Calculated properties

crystal  case  theory  lowest zone-center optical phonon frequency (negative if imaginary) [1/cm]
double perovskite BiCuCs2Cl6  external pressure of 8 GPa  PBEsol  36.30